Compound & Functional & Elastic constant C33 [GPa] & Elastic constant C44 [GPa] & Elastic constant C66 [GPa] & observed \\
\hline
Be3Al2Si6O18 beryl & PBE+D3 & 268 & 60.1 & 83.1 & C33 277.6 GPa (beryl, single crystal, 298 K), C44 66.1 GPa (hexagonal, single crystal, 298 K), C66 86.6 GPa (beryl, single crystal, bending and twisting rods) \\